Calculated properties

formula & symmetry & functional & result \\
\hline
MgCrV(PO4)2(OH)2 & P-1 & r2SCAN+U & enthalpy of formation -2.4 eV per atom \\
Br2 Cl4 K2 Np1 & C2/m & r2SCAN+rVV10 & site-resolved magnetic moment (Np) 2.87 Bohr magnetons \\
Sr3Ag2In4 & C2/m & r2SCAN & C$_{abs}$/V of a small sphere in water (400–700 nm) 24 μm²/μm³; C$_{abs}$/V of a small sphere in water (700–1350 nm) 4.7 μm²/μm³ \\
Ni1 S2 Ti1 & Pnma & r2SCAN & enthalpy of formation -1.2 eV per atom \\
Ce3 Cs4 Se8 Y1 & R$\bar{3}$m & r2SCAN+rVV10 & energy above the hull (EAH) 4 meV atom⁻¹; E$_{coh}$ per atom 4.66 eV per atom; theoretical density 5.07 g/cc \\
C3 Cl5 Gd6 & C2/m & r2SCAN & shear elastic modulus 33.4 GPa; Young's modulus (Y) 82.4 GPa; Poisson's ratio ν 0.23; theoretical density 6.20 g/cc; bulk modulus B 47.6 GPa; universal elastic anisotropy (A$_U$) 1.5 \\
Mg2 Y3 Zn1 & P4/mmm & r2SCAN & number of 4d electrons per yttrium atom in filled states 2.5; occupied Y 4d band centre relative to E$_F$ -1.26 eV; number of 3d electrons per zinc atom in filled states 9.9; occupied Zn 3d band centre relative to E$_F$ -7.11 eV \\
Br1 Cd1 & C2/m & r2SCAN+rVV10 shifted to the HSE06 gap & direct absorption onset at α = 1 μm⁻¹ 3.05 eV; calculated E$_{onset}$ − E$_g$ 0.13 eV; direct absorption onset at α = 10 μm⁻¹ 3.32 eV; optical absorption coefficient for vertical transitions at a wavelength of 589 nm 0.00 per μm; limiting efficiency of a 0.5-micrometre-thick solar cell based on the direct absorption spectrum 3.8 % \\
Li1 O5 Si1 Ta1 & C2/c & r2SCAN+SOC & hole-band spin splitting 0.00 meV; valence-band spin-splitting constant 0.00 eV Å; energy separation of the spin-split conduction bands 0.00 meV; spin-splitting parameter α of the conduction band 0.00 eV Å \\
Ru1 Sb1 Te1 & Pmn2$_1$ & r2SCAN & Drude plasma energy ħΩ_p 2.82 eV; rms band velocity at the Fermi level 3.83 ×10⁵ m/s; ρ$_{0λ}$ product 24.2 ×10⁻¹⁶ Ω m²; plasma frequency along the direction where it is lowest 2.33 eV; largest intraband plasma frequency 3.14 eV; product of resistivity and electron mean free path along the most favourable axis 18.2 ×10⁻¹⁶ Ω m² \\
double perovskite Ba$_2$LuReO$_6$ & - & r2SCAN & enthalpy of formation -2.9 eV per atom \\
As1 Cu1 Pt1 Se2 & Cmc2$_1$ & r2SCAN & real part of the dielectric constant at a wavelength of 633 nm 8.7; imaginary dielectric function ε$_2$(633 nm) 18 \\